DFT results

| Compound | Symmetry | System | Theory | Result |
|---|---|---|---|---|
| ordered Sn0.1Ge0.9 | Imm2, no. 44 | +2.25% uniaxial strain along [100] | PBEsol | DOS near EF (about ±0.2 eV) 0.034 states/eV per atom; ΔE vs. the undeformed cell 3.684 meV atom⁻¹; applied uniaxial stress (σ > 0 for tension) 2.215 GPa |
| HfN | P63/mmc | - | RPBE | DOS near EF (about ±0.2 eV) 0.266 states/eV per atom |
| NiAgCu2 | P2_1/m, no. 11 | -2% biaxial strain in the (010) plane | PBEsol | DOS near EF (about ±0.2 eV) 0.467 states/eV per atom; ΔE vs. the undeformed cell 7.656 meV atom⁻¹; average in-plane stress (tensile positive) -4.875 GPa |
| PbHgSe2 | - | two-dimensional structure, -0.75% biaxial strain in its plane | r²SCAN | mean nearest-neighbor separation 2.701 Å; geometric thickness (center to center of the outermost atoms) 5.218 Å; shortest bond length from Hg to its first coordination sphere 2.566 Å; longest Hg–X distance (X = first-shell neighbor) 2.566 Å |